Computed values

4H-silicon carbide, silicon on the carbon site paired with silicon on the carbon site, charge-state-specific ground-state geometry | r²SCAN (remark: not checked against measurements) | P_min (q = +2, E_F at VBM), lowest principal value of the elastic dipole tensor P_ij (P > 0 for expansion) 17.5 eV | middle of the three eigenvalues of the elastic dipole P, charge state q = +2, Fermi level pinned at the VBM, P > 0 for expansion 45.9 eV | maximum principal elastic dipole, charge +2, E_F − E_VBM = 0 (positive for expansion) 52.9 eV